Simulation summary

hybrid DFT (HSE06) run on Sr3Al2Bi4 (C2/c), (100) surface, ending in Al over Bi, from the bulk band edges finished: ionization energy = 3.92 eV
r2SCAN+rVV10 run on YRbTe2 (P6_3/mmc, hexagonal), (10-11) slab, outermost layer half a plane of Y, subsurface Rb, from the bulk band edges finished: ionization energy = 3.83 eV
hybrid DFT (HSE06) run on CuGaSeS (Cc), (11-1) surface, ending in S over Ga, from the bulk band edges finished: ionization energy = 5.89 eV
hybrid DFT (HSE06) run on LaAsS3 (Pna2_1, orthorhombic), (100) slab, outermost layer S, subsurface S, from the bulk band edges finished: ionization energy = 5.83 eV
hybrid DFT (HSE06) run on KB5O7(OH)2·H2O (P2_1/c, monoclinic), (110) slab, outermost layer H, subsurface BO, from the bulk band edges finished: ionization energy = 8.23 eV
DFT (r2SCAN) run on ordered Ge0.3125Si0.6875 (P1, triclinic), (031) slab, outermost layer Ge5Si11, subsurface Ge5Si11, from the bulk band edges finished: ionization energy = 4.98 eV
DFT (r2SCAN) run on Ca9Sn3O2 (P-3m1), (01-12) surface, ending in half a plane of Ca over Ca3Sn3O2, from the bulk band edges finished: ionization energy = 2.08 eV
hybrid DFT (HSE06) run on CuInSnSe4 (I-4), (100) surface, ending in Se over half a plane of Se and CuInSn, from the bulk band edges finished: ionization energy = 6.32 eV